{"compound": "Nb6PtTa5", "space_group": "Immm", "method": "r2SCAN meta-GGA", "average Bader charge of Ta [e]": -0.03, "average Bader charge of Nb [e]": 0.33, "average Bader charge of Pt [e]": -1.81}
{"compound": "As3Sc10Sn3", "space_group": "P-62m", "system": "119Sn Mössbauer spectrum", "method": "r2SCAN meta-GGA", "Sn Mössbauer isomer shift with respect to CaSnO3 or SnO2 [mm/s]": 1.80, "quadrupolar splitting for Sn [mm/s]": -0.92, "Sn-site Vzz [×10²¹ V/m²]": 11.0, "quadrupole asymmetry parameter for tin": 0.08}
{"compound": "MnPtSe4", "space_group": "P2/m", "method": "r2SCAN+rVV10", "density of states at the Fermi level with spin-orbit coupling [per eV per atom]": 0.16}
{"compound": "BaP3Pd3Sr", "space_group": "Immm", "method": "r2SCAN meta-GGA", "position of the reflectivity dip [nm]": 510, "dip reflectance [%]": 34}
{"compound": "C10H7BrN2O2", "space_group": "P-1", "method": "r2SCAN+rVV10", "heat of formation [eV atom⁻¹]": -0.10}
{"compound": "Ge5La8S", "space_group": "I-4", "method": "r2SCAN meta-GGA", "C11 [GPa]": 97.6, "C12 [GPa]": 40.1, "C13 [GPa]": 30.0, "C33 [GPa]": 87.5, "C44 [GPa]": 23.7, "C66 [GPa]": 22.7}
{"compound": "Ca3Ga2InMg3", "space_group": "P-62m", "method": "r2SCAN meta-GGA", "C11 [GPa]": 75.1, "C12 [GPa]": 13.2, "C13 [GPa]": 40.5, "C33 [GPa]": 33.8, "C44 [GPa]": 44.2}
{"compound": "Rb3S2Te", "space_group": "P-62m", "method": "r2SCAN+rVV10 shifted to the HSE06 gap", "RI (long-wavelength limit)": 1.95, "high-frequency relative permittivity": 3.80, "refractive index at a wavelength of 589 nm": 2.11, "double refraction at long wavelengths": 0.500, "birefringence Δn at 589 nm": 0.760, "direct-transition absorption onset at α = 1 × 10⁴ cm⁻¹ [eV]": 2.94}